DFT results

Crystal; Space group; Case; Theory; Density of states N(E) averaged over approximately EF ± 0.2 eV [states/eV per atom]
Ta2Ni3; P4/nmm; (100) surface, 7.8 Å film; BLYP; 1.022